Calculated properties

compound  symmetry  case  method  remark  result
gaseous ZnCl(dmp)  -  name: chloro(3-dimethylaminopropyl)zinc  G0W0@ωB97X-D3(BJ)//ωB97X-D3(BJ)  not checked against measurements  vertical ionization energy from occupied level 14 (counted from the HOMO, degenerate levels as one) 16.3 eV; vertical ionization energy from occupied level 15 (counted from the HOMO, degenerate levels as one) 16.4 eV; vertical ionization energy from occupied level 16 (counted from the HOMO, degenerate levels as one) 17.1 eV; vertical ionization energy from occupied level 17 (counted from the HOMO, degenerate levels as one) 19.2 eV; vertical ionization energy from occupied level 18 (counted from the HOMO, degenerate levels as one) 20.6 eV; vertical ionization energy from occupied level 19 (counted from the HOMO, degenerate levels as one) 22.4 eV
(111) face of bare rhodium  -  ordered monolayer of the sulfonic acid C18H38O3S (R-SO3H → RSO3* + ½ H2, R = octadecyl)  rev-vdW-DF2  this kind of calculation missed its lab check  surface density that minimises the energy per adsorbed molecule (3.22, 4.02 and 4.6 compared) 4.60 molecules/nm²
bare a-Al2O3  -  etch step COF2(g) → COF (on 1 Al and 1 O) + F (on 1 Al), with the surface's O-Al parted (COF2 breaking its C-F bond), 1.11 nm² surface cell  r2SCAN+rVV10  one patch of a glass that a learned potential made  ΔZPE of reaction, from isolated reactants to product 0.06 eV
gas-phase formation of InH3 and AlH2(CH3) from InH2(CH3) and AlH3 via ligand exchange  -  -  ωB97X-D3(BJ)  -  internuclear separation of the reacting In–C bond in the first reactant 2.14 Å; first-reactant Mayer bond order for the In–C bond that undergoes reaction 1.02; Hirshfeld charge of In in the first reactant 0.50 e; d(Al–H) of the reacting bond in the second reactant 1.59 Å; Mayer bond order (MBO) of the reactive Al–H bond in the second reactant 0.95; charge on the aluminum centre in the second reactant by Hirshfeld partitioning 0.49 e
MoO2Cl2 adsorption on Si(100)-2×1 with a single Br on each atom of every dimer  -  associative (non-dissociative) adsorption at 0.85 nm⁻²  HSE06-D3//r2SCAN+rVV10  not checked against measurements; at best metastable, as a reacted form is lower in r2SCAN+rVV10  adsorption energy, negative when adsorption is favourable -0.46 eV
gaseous SiH2BrI  -  name: bromoiodosilane  binary-encounter-Bethe (BEB) theory on Hartree-Fock orbitals with an ωB97M-V threshold  this method missed its lab check  maximum total electron-impact ionization cross section 13.0 Å²
aqueous [Rh(C2H4NO2)(H2O)4]²⁺ ion  -  octahedral, singlet, ligand bound by 1 amine N and 1 carboxyl O; ligand, in any protonation state: glycinate  B3LYP-D4/C-PCM with no outer waters  -  Rh–O_carboxyl bond distance 1.985 Å; Rh–N_amine bond distance 2.021 Å; d_min(Rh–OH2) 2.049 Å; maximum Rh–O(water) bond length 2.104 Å
amorphous In-Ga-Zn oxide (In:Ga:Zn = 4:1:1)  -  In atom (bonded to 5 O at 2.08 to 2.37 Å), defect-free, quenched sample 6  r2SCAN with semicore states  such values missed their lab check, which had only other elements; a learned potential made the glass  ¹¹⁵In quadrupolar coupling constant C_Q -300 MHz
clean anatase TiO2(101)  -  reaction ZrCl4 → ZrCl3* + Cl* (dissociative adsorption), 1.16 nm² supercell  r2SCAN+rVV10  -  vacuum-aligned highest occupied eigenvalue of the initial slab -7.85 eV; vacuum-aligned lowest empty level of the slab before the surface reaction -4.97 eV; change in the slab's outward dipole per supercell on going from the initial surface to the saddle point -0.29 e Å
alpha-quartz SiO2  P3221  C on Si's site next to interstitial Na, charge 0, spin 1/2, about C1 symmetry, nucleus: Si with 4 O at 1.60 to 1.65 Å, 2.65 Å from the atom with the most spin  r2SCAN on HSE06 geometries  the isotropic part lacks core polarization  ²⁹Si Fermi contact term -17.6 MHz; ²⁹Si anisotropic hyperfine parameter b (with A∥ = a + 2b) -2.01 MHz
cubic SiC  F-43m  C-site F in the core of the 90° C-core Shockley partial, Burgers vector 1/6⟨112⟩, line along ⟨110⟩, glide plane (111), core structure: glide set, with the double-period reconstruction, one defect per 12.3 Å of line  HSE06 on r2SCAN geometries  the same calculation in r2SCAN missed its lab check in Si  binding energy to the dislocation (positive = attractive) for a mid-gap Fermi level, charge state +1 at the core and +2 in the bulk 3.37 eV; binding energy to the dislocation in charge state +1 (positive = attractive) 3.49 eV
monoclinic Al8Mo3  C2/m  C interstitial paired with a Mo vacancy, vacancy on the 4i Mo site, in a hole beside the vacant site, cell with β = 101°  PBEsol + defect scattering theory  not checked against measurements; only the initial slope, as a whole at.% may add far less; may not be converged with the cell's size  isotropic average of the dilute-limit defect resistivity per at.% 11300 μΩ cm per at.%
m-HfO2  -  Ca on the Hf site paired with a Cu interstitial, charge +2, spin 1/2, about C1 symmetry, nucleus: Hf with 7 O at 2.05 to 2.21 Å, 3.54 Å from the atom with the most spin, mean of 2 alike  DD-PBE0 on HSE06 geometries  -  Voronoi atomic spin population ρ -0.004 electrons
Rh in place of one Ru atom 2.1 Å below the Al/Ru-terminated RuAl(110) surface  -  -  rev-vdW-DF2  this method missed its lab check on pure metals  substitution energy of Rh for Ru relative to bulk Rh and bulk Ru -0.99 eV; E_segr from a like site at 4.2 Å depth to this site (negative if exothermic) 0.01 eV
Mg-for-Si substitution at the β-Si3N4(0001)/Si-terminated CoSi2(111) CSL interface  -  one impurity atom per 0.49 nm², near-coincidence match of 4:1 surface cells, in-plane rotation 0°, misfit accommodated by straining Si3N4 -1.2% and -1.2%  DFT-r2SCAN  this method missed its lab check; an idealized interface, with no sites tried inside the Si3N4; depends on the coverage, as the cell is narrow; the fracture surfaces are metastable; includes a transfer of charge that parted faces wouldn't have  ΔW_sep per solute atom (Rice-Wang), solute on the Si3N4 fracture surface, negative for embrittlement -0.94 eV; segregation-induced change in W_sep per unit area (solute staying on the Si3N4 fracture surface) -0.31 J/m2
metal-ferroelectric-metal stack of (001)-oriented P4mm PbZr0.5Ti0.5O3 and Au(001) electrodes at zero bias  -  16 cation planes thick, ending in (Zr,Ti)O2 below and PbO above, ordered alloy, fcc Au strained to fit the film, abrupt single-domain model, polarized away from the top interface  RPBE on r2SCAN+rVV10 geometries  the same calculation in HSE06 missed its lab check; sensitive to the k-mesh  electron Schottky barrier height with polarization pointing away from the interface 2.13 eV; conduction-band offset from the electrode Fermi level (P toward the interface) 0.57 eV; hole injection barrier at the electrode from which the polarization points away 0.38 eV; Φ_p (P pointing toward the interface) 1.94 eV
interstitial O atom in the vicinity of the SiO2/Si3N4 interface  -  distance to interface 2 = 0.5 Å, in a-SiO2, CN(Si) = 2 at q = +2, CN(Si) = 2 at q = -2  HISS  one site in one model; includes a wider rearrangement of the stack; the same calculation in HSE06 missed its lab check  (+1/0) charge transition level above the VBM of amorphous Si3N4 1.69 eV
diffusive transport of chlorine along the Σ3[1-10](112) symmetric tilt GB in iridium (fcc)  -  -  RPBE  the same calculation in r2SCAN missed its lab check  activation energy for diffusion along [1-10] (including any defect formation energy) 2.52 eV; activation energy for diffusion along [11-1] (including any defect formation energy) 2.60 eV; activation energy in the easiest direction minus the bulk value -0.46 eV; ΔQ + E_seg for the direction of lowest activation energy, with ΔQ = Q_gb − Q_bulk -1.92 eV
monoclinic As2Se3  -  Cr interstitial  r2SCAN+rVV10 with HSE06 band edges  a lower state may be missing; less sure for a partly filled d or f shell  (2+/+) CTL above the VBM 1.12 eV; (2+/+) CTL below the CBM 0.87 eV; (+/-) CTL above the VBM 1.38 eV; (+/-) CTL below the CBM 0.62 eV
hydrogen-free silicon oxycarbide glass with 9 atomic percent carbon (simulated as Si42C10O64)  -  reaction Si-C + CH3OH → Si-OCH3 + H-C of one molecule with one Si-C bond, at a representative 1.93 Å Si–C bond, with the attacked Si coordinated by 2 O and 2 C, and the leaving C by 4 Si at 109°, 113° and 117° to that bond  r2SCAN on r2SCAN+rVV10 geometries  barely checked against measurements; the glass is a bond-switching model; other bonds change too; probably about 0.2 eV too low, to judge by coupled cluster on molecules; includes the molecule's move from another atom, where it may react more easily  reaction barrier measured from the molecule's most stable state beside the bond 4.08 eV
rutile SnO2  -  Ti on the Sn site, net spin moment: 1 μB for charge +1, 0 μB for charge 0  DD-r2SCAN + one-dimensional multiphonon theory with HSE06 coupling  from an extrapolated curve; near or past the s-wave limit, so it only shows fast capture; such values missed their lab check badly, and real capture can be far faster  direct multiphonon hole capture cross-section at room temperature, charge state 0 4.2e-14 cm²
amorphous Ta2O5 with 4.7 OH groups/nm²  -  surface Ta atom (bonded to 5 O, and to N of the adsorbate; 3.7 Å below the adsorbate-free surface's top heavy atom) beside intact adsorbed SiMe3(NMe2), areal coverage of 0.79 per square nanometer  r2SCAN+rVV10  one small patch, and a learned potential made the glass; the surface is metastable, as it has a lower form; at best metastable, as a reacted form is lower  shortest Ta-O bond distance 1.88 Å; maximum Ta–O bond length 1.99 Å; d(Ta–N_ads) 2.60 Å
alpha-quartz GeO2  P3121  vacancy of Ge next to interstitial H, charge -3, atom: O with 1 Ge at 1.69 Å, 1.5 Å from the defect  DFT-r2SCAN  -  QTAIM atomic charge of O in the ground state -1.22 e; change in O Bader charge relative to the perfect crystal 0.04 e
HF- and H3O⁺-induced rupture of the Si-O linkage in the Si(CH2OH)(OH)2-OSiH3 cluster (a model of a low-k film or a silane monolayer) in aqueous solution  -  microsolvated by 3 additional H2O, c(preassociated etchant) = 1 mol/L, associative path  ωB97M-V/SMD//B3LYP-D4  this method missed its lab check  E_el(reactant complex) − E_el(separated reactants) -54.8 kJ mol⁻¹; relative electronic energy of TS1 (Si–F formation and H transfer, separated reactants set to zero) -26.2 kJ mol⁻¹; electronic energy of the first intermediate (adduct) relative to the separated reactants -40.5 kJ mol⁻¹; electronic energy change from the isolated reactants to transition state 2 (hydrogen transfer) -46.8 kJ mol⁻¹; E_el(INT2, adduct) − E_el(separated reactants) -57.1 kJ mol⁻¹; third-step (Si–O bond scission) transition-state electronic energy relative to the reactants at infinite separation -48.3 kJ mol⁻¹